Computed values

According to HSE06 hybrid DFT, BiLiOTe in P4/nmm (elements: Bi and Te) has an energy of the cheapest swap of Bi and Te of 3.15 eV.